DFT results

transition-state theory on optB88-vdW//r²SCAN+rVV10 (no better than guessing on published processes) run on bare Mo(110) versus amorphous SiO2 with 4.1 OH per nm², initial uptake of tricarbonyl(trimethylenemethane)ruthenium after the inhibitor butylphosphonic acid (100 Pa; a layer with a one-molecule gap in each cell wherever it stays), precursor at 10 Pa (remark: r2SCAN+rVV10 missed its lab check on sticking probabilities; first steps on ideal surfaces, not a film's selectivity; one patch of a glass that a learned potential made; the reference surface relaxed to a lower form; the slab has a lower form; this approach missed its lab check on selectivity; uptake on Mo(110) may be too low; uptake on SiO2 may be too high) finished: log10 of the uptake rate on Mo(110) over that on SiO2 (150 °C) = -46.2, log10 of the uptake rate on Mo(110) over that on SiO2 (250 °C) = -37.6